DFT results

Q: What does DFT-r2SCAN give for an In atom (neighbours O at 2.07, 2.10, 2.11, 2.16, 2.20 and 2.48 Å; nearest metal Ga at 3.00 Å; 4.68 Å from the defect) at interstitial H (charge 0; as H on metal; nearest metals Zn at 1.8 Å, In at 2.4 Å, Zn at 2.5 Å, In at 2.9 Å and Ga at 3.2 Å) in low-density amorphous InGaZnO4 (5.53 g/cm³) (remark: a learned potential made the glass; this form is never the stable one in HSE06)?
A: The s-channel spin population in the atom's projector augmented-wave sphere is 0.001 electrons, the spin-up minus spin-down p occupancy of the atom's PAW sphere is 0.004 electrons and the d spin density integrated over the atom's PAW sphere is 0.002 electrons.